Simulation summary

Crystal, Space group, Functional, Result
Y3C2, R-3m, r²SCAN, heat of formation -0.5 eV atom⁻¹
YInPbCl6, P312, GGA-PBEsol, average electron effective mass 1.05 m₀
BaNi2Si, Pmmn, MACE-MPA-0 (machine-learned potential), min. optical phonon freq. at Γ (imag. as negative) 42.52 cm^-1
Ti2P, Pnma, r²SCAN, electronic density of states near the Fermi level (within about 0.4 eV) 0.748 states/eV per atom